DFT results

KAtCl4 in I4/mcm, No. 140 by r²SCAN+rVV10 -> calculated VBM–CBM gap 2.55 eV
CsMn2GeCl8 in P-3, No. 147 by r²SCAN+U+rVV10 -> calculated VBM–CBM gap 0.49 eV
YCo4Sn2Ge4 in I-42m, No. 121 by r²SCAN -> calculated VBM–CBM gap 0.00 eV
UNpSbN2 in I4mm, No. 107 by HSE06 -> calculated VBM–CBM gap 0.00 eV